- Hf2S(10-10) surface [P63/mmc]: r²SCAN+rVV10 work function 4.26 eV
- PdTiF6 [R-3]: r2SCAN enthalpy of formation -2.83 eV per atom
- GdMnSi [P4/nmm]: r²SCAN+rVV10 ρ_calc 6.80 g/cc, energy above the convex hull of competing phases -36 meV per atom, atomisation energy per atom 4.86 eV per atom, DOS at E_F 0.38 per eV per atom
- Ag2P3(111) surface [C2/m]: r2SCAN E_surf 0.64 J/m2
- antifluorite Be2C: AMSET without the carriers' screening of phonons (r²SCAN's bands fitted to HSE06's, with spin-orbit coupling) relative contribution of polar optical phonons to electron scattering in the pure crystal at 300 K 70 %, thermoelectric power factor (PF) anisotropy ratio, best/worst axis, with electron doping optimised for the best axis (AMSET, T = 300 K) 1.0, AMSET-calculated best-axis power factor (PF) at 300 K, maximized over electron concentration 34.9 μW/(cm K²), σ (AMSET, n_e = 10¹⁹ cm⁻³, T = 300 K) 627 S/cm, AMSET-calculated mobility at 300 K for an electron concentration of 10¹⁹ cm⁻³ 391 cm2/V·s
- Mg8In(411) surface [I4/mmm]: r2SCAN (remark: perhaps lowered by a distortion) E_surf 0.67 J/m2
- RbAg2PO4 [I-42m]: r2SCAN ρ_calc 5.50 g/cc, energy above the convex hull of competing phases -6 meV per atom, atomisation energy per atom 4.27 eV per atom
- Hg2TeO5 [Pna21]: HSE06 calculated VBM–CBM gap 1.84 eV
- Ho2Rh6B [Fm-3m]: isotropic Eliashberg theory in r²SCAN r2SCAN-based isotropic Migdal–Eliashberg critical temperature corrected for spin-orbit interaction where applicable 0.0 K
- Sr2CdP2 [Cmc21], (001) surface: r2SCAN (remark: may be polar) E_surf 0.83 J/m2
- Sc2Mg3Os [P4/mmm]: r2SCAN ρ_calc 4.66 g/cc, energy above the convex hull of competing phases -4 meV per atom, atomisation energy per atom 3.79 eV per atom, DOS at E_F 0.38 per eV per atom
- NbAl3 [Pm-3m]: r2SCAN current spin polarization P (majority minus minority) 0.00 %, ω_p,min over all directions 5.74 eV, largest plasma energy ħω_p along any direction 5.74 eV, ρλ product 10.0 10⁻¹⁶ Ω m², best-axis ρλ product 10.0 10⁻¹⁶ Ω m², resistivity times electron mean free path along the axis where the product is largest 10.0 10⁻¹⁶ Ω m²